Simulation summary

DD-r2SCANH with spin-orbit coupling predicts that monoclinic Y$_3$W$_2$SbO$_{12}$ in Pc, no. 7 has a computed band gap E$_g$ of 3.33 eV.

r2SCAN+rVV10 predicts that hexagonal Li$_2$TlMgSbSe$_4$ in P6$_3$mc, no. 186 has an energy relative to the most stable decomposition products of 39 meV/atom.

r2SCAN meta-GGA predicts that tetragonal YZr$_2$N$_3$ in P4/nmm, no. 129 has a shear modulus G of 150 GPa and a modulus of elasticity of 367 GPa.

r2SCAN+rVV10 predicts that Sr2MgCl6 in P-3 has a total magnetic moment per atom of 0.00 μB/atom.

r2SCAN+rVV10, with faces that a learned potential relaxed and DFT didn't predicts that tetragonal Ag$_2$ZnSiTe$_4$ in I-42m, no. 121 (face: (0 0 1)) has an E$_f$ (5 nm NP, from slabs relaxed by MLIP, not DFT) of -0.063 eV atom⁻¹.

r2SCAN meta-GGA predicts that the (101) surface plane of D022 HfGa$_3$ in I4/mmm, no. 139 has a surface energy σ of 1.32 J/m2.

DFT (PBEsol) gives trigonal Nb$_2$S$_3$ in P-31m, no. 162 a cell volume per atom of 17.2 Å^3/atom.

HSE06 hybrid DFT gives triclinic GdAg$_{14}$Cd$_6$InSn$_6$Te$_{14}$Se$_{14}$ in P1, no. 1 a computed band gap E$_g$ of 0.59 eV.

r2SCAN meta-GGA predicts that cubic Sc$_7$C$_2$O$_6$ in Fm-3m, no. 225 has a theoretical density of 4.00 g/cm^3, an energy relative to the most stable decomposition products of 22 meV/atom, a cohesive energy of 6.89 eV atom⁻¹ and a DOS at the Fermi level of 0.14 per eV per atom.

r2SCAN meta-GGA predicts that SrLaNiO4 in Cmcm has a ΔH$_f$ of -2.65 eV atom⁻¹.

HSE06 hybrid DFT predicts that orthorhombic TiSn$_2$O$_6$ in Pbcn, no. 60 has a cell volume per atom of 11.2 Å^3/atom.

DD-r2SCANH gives LiCa2Mg2AlN4 in P21/c a lowest direct band-to-band transition energy minus band gap in DD-r2SCANH of 0.00 eV.

r2SCAN meta-GGA gives the (001) surface plane of monoclinic CoNi$_2$Bi$_2$S$_2$ in C2/m, no. 12 (remark: on (001), next to Co and Ni) a dissociative chemisorption energy of H$_2$ with fragments on neighbouring sites at the r²SCAN level of 0.92 eV.

r2SCAN meta-GGA predicts that the (111) surface plane of tetragonal FePt$_2$Cu in P4/mmm, no. 123 has a surface energy σ of 1.81 J/m2.

HSE06 hybrid DFT predicts that orthorhombic LaNd$_2$TaO$_7$ in Pnma, no. 62 has a ΔH$_f$ of -3.45 eV atom⁻¹.

r2SCAN+rVV10 predicts that trigonal germanium dichloride in P-3m1, no. 164 has a total magnetic moment per atom of 0.00 μB/atom.

r2SCAN meta-GGA predicts that cubic CaTb$_3$Y$_{12}$N$_{16}$ in Im-3m, no. 229 has a cell volume per atom of 14.8 Å^3/atom.

r2SCAN meta-GGA predicts that monoclinic YMgAlGeO$_6$ in P2$_1$/c, no. 14 has a cell volume per atom of 11.6 Å^3/atom.

HSE06 hybrid DFT gives orthorhombic Ba$_2$(PO$_4$)Br in Pbcm, no. 57 a computed band gap E$_g$ of 5.92 eV.

r2SCAN meta-GGA gives hexagonal Ti$_{36}$Si$_{17}$BiN$_{18}$ in P-6m2, no. 187 a cell volume per atom of 12.4 Å^3/atom.

r2SCAN meta-GGA predicts that the (310) surface plane of monoclinic Tm$_3$Sc$_2$Ru$_2$ in C2/c, no. 15 (remark: perhaps lowered by a distortion) has a surface energy σ of 1.28 J/m2.

r2SCAN with independent particles and HSE06's gap, where absorption reaches 1 per μm predicts that rhombohedral Na$_4$Ga$_3$Ge$_3$O$_{12}$(OH) in R3c, no. 161 (gap: HSE06, wavelength: 589, thickness: 500) has a photon energy at which the absorption coefficient reaches 1 μm⁻¹ of 5.13 eV.

r2SCAN+D4 predicts that monoclinic niobium oxide dichloride in C2, no. 5 has a computed band gap E$_g$ of 1.12 eV.

r2SCAN meta-GGA gives trigonal Ni$_5$Ag$_3$ZnIn$_9$Sn$_2$ in P3m1, no. 156 a cell volume per atom of 18.8 Å^3/atom.

HSE06 hybrid DFT gives triclinic KBa$_7$Bi$_2$SbTe$_3$ in P1, no. 1 a computed band gap E$_g$ of 1.63 eV.

r2SCAN meta-GGA gives tetragonal magnesium acetylide in P4$_2$/mnm, no. 136 a theoretical density of 2.10 g/cm^3, an energy relative to the most stable decomposition products of 310 meV/atom and a cohesive energy of 5.34 eV atom⁻¹. Experiment gives it a density of 2.1 g/cm³ (tetragonal).

r2SCAN meta-GGA predicts that Lu4Bi2Mg5Ge5O24 in I-42d has a computed band gap E$_g$ of 3.47 eV.

r2SCAN meta-GGA gives tetragonal ScPd$_6$Sn in P4/mmm, no. 123 a ΔH$_f$ of -0.68 eV atom⁻¹.

r2SCAN meta-GGA gives tetragonal Hf$_2$GeO$_6$ in I4$_1$/a, no. 88 a shear modulus G of 59 GPa and a modulus of elasticity of 163 GPa.

r2SCAN meta-GGA gives rhombohedral Mg$_2$BeB$_5$ in R-3m, no. 166 a ΔH$_f$ of -0.13 eV atom⁻¹.

HSE06 hybrid DFT predicts that monoclinic KNdCuWO$_6$ in P2$_1$, no. 4 (remark: 4f moments left out) has a largest site-resolved magnetic moment of 0.76 μB, a magnetic polarization J of 0.00 T and an E(lowest non-FM order) − E(FM) of -5 meV per magnetic atom.

r2SCAN meta-GGA predicts that B35 CoSn has a theoretical density of 8.61 g/cm^3, an energy relative to the most stable decomposition products of 56 meV/atom, a cohesive energy of 3.90 eV atom⁻¹ and a DOS at the Fermi level of 0.49 per eV per atom.